Simulation summary

gaseous SbHBr, name: bromohydridoantimony; binary-encounter-Bethe (BEB) theory on Hartree-Fock orbitals with an ωB97M-V threshold (remark: not checked against measurements); 10 eV total electron ionisation (EI) cross-section 0.264 Å²; 12 eV total electron ionisation (EI) cross-section 0.937 Å²; 15 eV total electron ionisation (EI) cross-section 2.73 Å²; 20 eV total electron ionisation (EI) cross-section 5.14 Å²; 30 eV total electron ionisation (EI) cross-section 7.85 Å²; 50 eV total electron ionisation (EI) cross-section 9.31 Å²
gaseous TaFCl, name: chlorofluorotantalum; binary-encounter-Bethe (BEB) theory on Hartree-Fock orbitals with an ωB97M-V threshold (remark: not checked against measurements; Hartree-Fock's electronic state may differ from DFT's; a ground state's spin is unsure); 10 eV total electron ionisation (EI) cross-section 0.274 Å²; 12 eV total electron ionisation (EI) cross-section 0.787 Å²; 15 eV total electron ionisation (EI) cross-section 1.89 Å²; 20 eV total electron ionisation (EI) cross-section 3.87 Å²; 30 eV total electron ionisation (EI) cross-section 6.45 Å²; 50 eV total electron ionisation (EI) cross-section 8.39 Å²
gaseous NbMe5, name: pentamethylniobium; binary-encounter-Bethe (BEB) theory on Hartree-Fock orbitals with an ωB97M-V threshold (remark: not checked against measurements; Hartree-Fock's electronic state may differ from DFT's); 10 eV total electron ionisation (EI) cross-section 0.317 Å²; 12 eV total electron ionisation (EI) cross-section 1.12 Å²; 15 eV total electron ionisation (EI) cross-section 3.10 Å²; 20 eV total electron ionisation (EI) cross-section 8.05 Å²; 30 eV total electron ionisation (EI) cross-section 14.6 Å²; 50 eV total electron ionisation (EI) cross-section 19.7 Å²
gaseous GaI3, name: gallium triiodide; binary-encounter-Bethe (BEB) theory on Hartree-Fock orbitals with an ωB97M-V threshold (remark: not checked against measurements); 10 eV total electron ionisation (EI) cross-section 0.0708 Å²; 12 eV total electron ionisation (EI) cross-section 1.55 Å²; 15 eV total electron ionisation (EI) cross-section 5.09 Å²; 20 eV total electron ionisation (EI) cross-section 9.79 Å²; 30 eV total electron ionisation (EI) cross-section 14.8 Å²; 50 eV total electron ionisation (EI) cross-section 17.6 Å²
gaseous In(NCO)2, name: bis(isocyanato)indium; binary-encounter-Bethe (BEB) theory on Hartree-Fock orbitals with an ωB97M-V threshold (remark: not checked against measurements); 10 eV total electron ionisation (EI) cross-section 0.0756 Å²; 12 eV total electron ionisation (EI) cross-section 0.257 Å²; 15 eV total electron ionisation (EI) cross-section 1.19 Å²; 20 eV total electron ionisation (EI) cross-section 3.00 Å²; 30 eV total electron ionisation (EI) cross-section 6.42 Å²; 50 eV total electron ionisation (EI) cross-section 9.97 Å²
gaseous PtS, name: platinum monosulfide; binary-encounter-Bethe (BEB) theory on Hartree-Fock orbitals with an ωB97M-V threshold (remark: not checked against measurements; Hartree-Fock's electronic state may differ from DFT's); 10 eV total electron ionisation (EI) cross-section 0.158 Å²; 12 eV total electron ionisation (EI) cross-section 0.909 Å²; 15 eV total electron ionisation (EI) cross-section 2.44 Å²; 20 eV total electron ionisation (EI) cross-section 4.78 Å²; 30 eV total electron ionisation (EI) cross-section 7.60 Å²; 50 eV total electron ionisation (EI) cross-section 9.65 Å²
gaseous PbH2, name: lead dihydride; binary-encounter-Bethe (BEB) theory on Hartree-Fock orbitals with an ωB97M-V threshold (remark: not checked against measurements; too low, as an outer core shell is left out); 10 eV total electron ionisation (EI) cross-section 0.300 Å²; 12 eV total electron ionisation (EI) cross-section 1.13 Å²; 15 eV total electron ionisation (EI) cross-section 2.35 Å²; 20 eV total electron ionisation (EI) cross-section 3.81 Å²; 30 eV total electron ionisation (EI) cross-section 5.33 Å²; 50 eV total electron ionisation (EI) cross-section 5.86 Å²
gaseous BH(NH2)2, name: diaminoborane; binary-encounter-Bethe (BEB) theory on Hartree-Fock orbitals with an ωB97M-V threshold (remark: not checked against measurements); 10 eV total electron ionisation (EI) cross-section 0.0690 Å²; 12 eV total electron ionisation (EI) cross-section 0.330 Å²; 15 eV total electron ionisation (EI) cross-section 1.01 Å²; 20 eV total electron ionisation (EI) cross-section 2.40 Å²; 30 eV total electron ionisation (EI) cross-section 4.72 Å²; 50 eV total electron ionisation (EI) cross-section 6.74 Å²
gaseous TeBr4, name: tellurium tetrabromide; binary-encounter-Bethe (BEB) theory on Hartree-Fock orbitals with an ωB97M-V threshold (remark: not checked against measurements); 10 eV total electron ionisation (EI) cross-section 0.103 Å²; 12 eV total electron ionisation (EI) cross-section 1.00 Å²; 15 eV total electron ionisation (EI) cross-section 4.06 Å²; 20 eV total electron ionisation (EI) cross-section 9.31 Å²; 30 eV total electron ionisation (EI) cross-section 15.4 Å²; 50 eV total electron ionisation (EI) cross-section 19.5 Å²
gaseous PMe2(OSiMe3), name: dimethyl(trimethylsiloxy)phosphine; binary-encounter-Bethe (BEB) theory on Hartree-Fock orbitals with an ωB97M-V threshold (remark: not checked against measurements); 10 eV total electron ionisation (EI) cross-section 0.400 Å²; 12 eV total electron ionisation (EI) cross-section 0.957 Å²; 15 eV total electron ionisation (EI) cross-section 2.51 Å²; 20 eV total electron ionisation (EI) cross-section 7.49 Å²; 30 eV total electron ionisation (EI) cross-section 14.8 Å²; 50 eV total electron ionisation (EI) cross-section 20.8 Å²
gaseous TeCl3, name: tellurium trichloride; binary-encounter-Bethe (BEB) theory on Hartree-Fock orbitals with an ωB97M-V threshold (remark: not checked against measurements); 10 eV total electron ionisation (EI) cross-section 0.0613 Å²; 12 eV total electron ionisation (EI) cross-section 0.351 Å²; 15 eV total electron ionisation (EI) cross-section 1.91 Å²; 20 eV total electron ionisation (EI) cross-section 5.37 Å²; 30 eV total electron ionisation (EI) cross-section 9.75 Å²; 50 eV total electron ionisation (EI) cross-section 13.1 Å²
gaseous WOF, name: fluorooxotungsten; binary-encounter-Bethe (BEB) theory on Hartree-Fock orbitals with an ωB97M-V threshold (remark: not checked against measurements; Hartree-Fock's electronic state may differ from DFT's); 10 eV total electron ionisation (EI) cross-section 0.0481 Å²; 12 eV total electron ionisation (EI) cross-section 0.260 Å²; 15 eV total electron ionisation (EI) cross-section 0.816 Å²; 20 eV total electron ionisation (EI) cross-section 2.11 Å²; 30 eV total electron ionisation (EI) cross-section 4.12 Å²; 50 eV total electron ionisation (EI) cross-section 5.88 Å²
gaseous As2H4, name: diarsane; binary-encounter-Bethe (BEB) theory on Hartree-Fock orbitals with an ωB97M-V threshold (remark: not checked against measurements); 10 eV total electron ionisation (EI) cross-section 0.265 Å²; 12 eV total electron ionisation (EI) cross-section 0.869 Å²; 15 eV total electron ionisation (EI) cross-section 2.58 Å²; 20 eV total electron ionisation (EI) cross-section 5.13 Å²; 30 eV total electron ionisation (EI) cross-section 8.09 Å²; 50 eV total electron ionisation (EI) cross-section 9.74 Å²
gaseous Ge(allyl)Cl3, name: (allyl)trichlorogermane; binary-encounter-Bethe (BEB) theory on Hartree-Fock orbitals with an ωB97M-V threshold (remark: not checked against measurements); 10 eV total electron ionisation (EI) cross-section 0.0235 Å²; 12 eV total electron ionisation (EI) cross-section 0.329 Å²; 15 eV total electron ionisation (EI) cross-section 1.91 Å²; 20 eV total electron ionisation (EI) cross-section 6.22 Å²; 30 eV total electron ionisation (EI) cross-section 12.4 Å²; 50 eV total electron ionisation (EI) cross-section 17.5 Å²
gaseous MoS3, name: molybdenum trisulfide; binary-encounter-Bethe (BEB) theory on Hartree-Fock orbitals with an ωB97M-V threshold (remark: not checked against measurements; Hartree-Fock's electronic state may differ from DFT's); 10 eV total electron ionisation (EI) cross-section 0.249 Å²; 12 eV total electron ionisation (EI) cross-section 1.37 Å²; 15 eV total electron ionisation (EI) cross-section 3.95 Å²; 20 eV total electron ionisation (EI) cross-section 7.87 Å²; 30 eV total electron ionisation (EI) cross-section 12.3 Å²; 50 eV total electron ionisation (EI) cross-section 15.3 Å²
gaseous RhCl2Br, name: bromodichlororhodium; binary-encounter-Bethe (BEB) theory on Hartree-Fock orbitals with an ωB97M-V threshold (remark: not checked against measurements; Hartree-Fock's electronic state may differ from DFT's; a ground state's spin is unsure); 10 eV total electron ionisation (EI) cross-section 0.000509 Å²; 12 eV total electron ionisation (EI) cross-section 0.588 Å²; 15 eV total electron ionisation (EI) cross-section 2.33 Å²; 20 eV total electron ionisation (EI) cross-section 5.82 Å²; 30 eV total electron ionisation (EI) cross-section 10.3 Å²; 50 eV total electron ionisation (EI) cross-section 13.9 Å²
gaseous SnMe(NMe2), name: (dimethylamido)(methyl)tin; binary-encounter-Bethe (BEB) theory on Hartree-Fock orbitals with an ωB97M-V threshold (remark: not checked against measurements); 10 eV total electron ionisation (EI) cross-section 0.755 Å²; 12 eV total electron ionisation (EI) cross-section 1.70 Å²; 15 eV total electron ionisation (EI) cross-section 3.24 Å²; 20 eV total electron ionisation (EI) cross-section 6.66 Å²; 30 eV total electron ionisation (EI) cross-section 11.3 Å²; 50 eV total electron ionisation (EI) cross-section 14.7 Å²
gaseous GeH(OH)2, name: hydridodihydroxogermanium; binary-encounter-Bethe (BEB) theory on Hartree-Fock orbitals with an ωB97M-V threshold (remark: not checked against measurements); 10 eV total electron ionisation (EI) cross-section 0.152 Å²; 12 eV total electron ionisation (EI) cross-section 0.365 Å²; 15 eV total electron ionisation (EI) cross-section 0.830 Å²; 20 eV total electron ionisation (EI) cross-section 2.18 Å²; 30 eV total electron ionisation (EI) cross-section 4.38 Å²; 50 eV total electron ionisation (EI) cross-section 6.29 Å²
gaseous Ge(OEt)4, name: tetraethoxygermane; binary-encounter-Bethe (BEB) theory on Hartree-Fock orbitals with an ωB97M-V threshold (remark: not checked against measurements); 10 eV total electron ionisation (EI) cross-section 0.00105 Å²; 12 eV total electron ionisation (EI) cross-section 0.582 Å²; 15 eV total electron ionisation (EI) cross-section 2.46 Å²; 20 eV total electron ionisation (EI) cross-section 8.26 Å²; 30 eV total electron ionisation (EI) cross-section 18.0 Å²; 50 eV total electron ionisation (EI) cross-section 27.0 Å²
gaseous TiF(OH)2, name: fluorodihydroxotitanium; binary-encounter-Bethe (BEB) theory on Hartree-Fock orbitals with an ωB97M-V threshold (remark: not checked against measurements; Hartree-Fock's electronic state may differ from DFT's); 10 eV total electron ionisation (EI) cross-section 0.0712 Å²; 12 eV total electron ionisation (EI) cross-section 0.161 Å²; 15 eV total electron ionisation (EI) cross-section 0.490 Å²; 20 eV total electron ionisation (EI) cross-section 1.77 Å²; 30 eV total electron ionisation (EI) cross-section 4.10 Å²; 50 eV total electron ionisation (EI) cross-section 6.37 Å²
gaseous MoCl(NH2), name: amidochloromolybdenum; binary-encounter-Bethe (BEB) theory on Hartree-Fock orbitals with an ωB97M-V threshold (remark: not checked against measurements; Hartree-Fock's electronic state may differ from DFT's); 10 eV total electron ionisation (EI) cross-section 0.225 Å²; 12 eV total electron ionisation (EI) cross-section 0.700 Å²; 15 eV total electron ionisation (EI) cross-section 2.28 Å²; 20 eV total electron ionisation (EI) cross-section 4.82 Å²; 30 eV total electron ionisation (EI) cross-section 8.00 Å²; 50 eV total electron ionisation (EI) cross-section 10.4 Å²
gaseous WF2, name: tungsten difluoride; binary-encounter-Bethe (BEB) theory on Hartree-Fock orbitals with an ωB97M-V threshold (remark: not checked against measurements; Hartree-Fock's electronic state may differ from DFT's; a ground state's spin is unsure); 10 eV total electron ionisation (EI) cross-section 0.132 Å²; 12 eV total electron ionisation (EI) cross-section 0.508 Å²; 15 eV total electron ionisation (EI) cross-section 1.20 Å²; 20 eV total electron ionisation (EI) cross-section 2.23 Å²; 30 eV total electron ionisation (EI) cross-section 4.09 Å²; 50 eV total electron ionisation (EI) cross-section 5.67 Å²
gaseous H2CS, name: thioformaldehyde; binary-encounter-Bethe (BEB) theory on Hartree-Fock orbitals with an ωB97M-V threshold (remark: not checked against measurements); 10 eV total electron ionisation (EI) cross-section 0.141 Å²; 12 eV total electron ionisation (EI) cross-section 0.618 Å²; 15 eV total electron ionisation (EI) cross-section 1.52 Å²; 20 eV total electron ionisation (EI) cross-section 2.96 Å²; 30 eV total electron ionisation (EI) cross-section 4.86 Å²; 50 eV total electron ionisation (EI) cross-section 6.24 Å²
gaseous PCl2(SH), name: dichloro(sulfanyl)phosphine; binary-encounter-Bethe (BEB) theory on Hartree-Fock orbitals with an ωB97M-V threshold (remark: not checked against measurements); 10 eV total electron ionisation (EI) cross-section 0.0288 Å²; 12 eV total electron ionisation (EI) cross-section 0.505 Å²; 15 eV total electron ionisation (EI) cross-section 1.94 Å²; 20 eV total electron ionisation (EI) cross-section 5.12 Å²; 30 eV total electron ionisation (EI) cross-section 9.33 Å²; 50 eV total electron ionisation (EI) cross-section 12.5 Å²
gaseous HfO, name: hafnium monoxide; binary-encounter-Bethe (BEB) theory on Hartree-Fock orbitals with an ωB97M-V threshold (remark: not checked against measurements; Hartree-Fock's electronic state may differ from DFT's); 10 eV total electron ionisation (EI) cross-section 0.753 Å²; 12 eV total electron ionisation (EI) cross-section 1.43 Å²; 15 eV total electron ionisation (EI) cross-section 2.55 Å²; 20 eV total electron ionisation (EI) cross-section 4.05 Å²; 30 eV total electron ionisation (EI) cross-section 5.57 Å²; 50 eV total electron ionisation (EI) cross-section 6.41 Å²
gaseous MgBr(NH2), name: amidobromomagnesium; binary-encounter-Bethe (BEB) theory on Hartree-Fock orbitals with an ωB97M-V threshold (remark: not checked against measurements); 10 eV total electron ionisation (EI) cross-section 0.115 Å²; 12 eV total electron ionisation (EI) cross-section 0.727 Å²; 15 eV total electron ionisation (EI) cross-section 2.38 Å²; 20 eV total electron ionisation (EI) cross-section 4.81 Å²; 30 eV total electron ionisation (EI) cross-section 7.57 Å²; 50 eV total electron ionisation (EI) cross-section 9.42 Å²
gaseous GeMe3(OiPr), name: isopropoxytrimethylgermane; binary-encounter-Bethe (BEB) theory on Hartree-Fock orbitals with an ωB97M-V threshold (remark: not checked against measurements); 10 eV total electron ionisation (EI) cross-section 0.116 Å²; 12 eV total electron ionisation (EI) cross-section 0.485 Å²; 15 eV total electron ionisation (EI) cross-section 1.92 Å²; 20 eV total electron ionisation (EI) cross-section 6.67 Å²; 30 eV total electron ionisation (EI) cross-section 13.8 Å²; 50 eV total electron ionisation (EI) cross-section 19.9 Å²
gaseous CH2I2, name: diiodomethane; binary-encounter-Bethe (BEB) theory on Hartree-Fock orbitals with an ωB97M-V threshold (remark: not checked against measurements); 10 eV total electron ionisation (EI) cross-section 0.175 Å²; 12 eV total electron ionisation (EI) cross-section 1.57 Å²; 15 eV total electron ionisation (EI) cross-section 3.87 Å²; 20 eV total electron ionisation (EI) cross-section 7.10 Å²; 30 eV total electron ionisation (EI) cross-section 10.8 Å²; 50 eV total electron ionisation (EI) cross-section 13.0 Å²
gaseous nBuSH, name: 1-butanethiol; binary-encounter-Bethe (BEB) theory on Hartree-Fock orbitals with an ωB97M-V threshold (remark: not checked against measurements); 10 eV total electron ionisation (EI) cross-section 0.182 Å²; 12 eV total electron ionisation (EI) cross-section 0.613 Å²; 15 eV total electron ionisation (EI) cross-section 1.97 Å²; 20 eV total electron ionisation (EI) cross-section 5.24 Å²; 30 eV total electron ionisation (EI) cross-section 10.0 Å²; 50 eV total electron ionisation (EI) cross-section 13.9 Å²
gaseous MoH2Cl2, name: dichlorodihydridomolybdenum; binary-encounter-Bethe (BEB) theory on Hartree-Fock orbitals with an ωB97M-V threshold (remark: not checked against measurements; Hartree-Fock's electronic state may differ from DFT's); 10 eV total electron ionisation (EI) cross-section 0.0591 Å²; 12 eV total electron ionisation (EI) cross-section 0.200 Å²; 15 eV total electron ionisation (EI) cross-section 1.16 Å²; 20 eV total electron ionisation (EI) cross-section 4.08 Å²; 30 eV total electron ionisation (EI) cross-section 7.75 Å²; 50 eV total electron ionisation (EI) cross-section 10.6 Å²
gaseous mmp, name: 1-methoxy-2-methyl-2-propoxyl radical; binary-encounter-Bethe (BEB) theory on Hartree-Fock orbitals with an ωB97M-V threshold (remark: not checked against measurements); 10 eV total electron ionisation (EI) cross-section 0.0904 Å²; 12 eV total electron ionisation (EI) cross-section 0.327 Å²; 15 eV total electron ionisation (EI) cross-section 1.11 Å²; 20 eV total electron ionisation (EI) cross-section 3.97 Å²; 30 eV total electron ionisation (EI) cross-section 8.98 Å²; 50 eV total electron ionisation (EI) cross-section 13.7 Å²
gaseous MoO2(NMe2)2, name: bis(dimethylamido)dioxomolybdenum; binary-encounter-Bethe (BEB) theory on Hartree-Fock orbitals with an ωB97M-V threshold (remark: not checked against measurements; Hartree-Fock's electronic state may differ from DFT's); 10 eV total electron ionisation (EI) cross-section 0.295 Å²; 12 eV total electron ionisation (EI) cross-section 0.721 Å²; 15 eV total electron ionisation (EI) cross-section 1.92 Å²; 20 eV total electron ionisation (EI) cross-section 5.95 Å²; 30 eV total electron ionisation (EI) cross-section 12.7 Å²; 50 eV total electron ionisation (EI) cross-section 18.9 Å²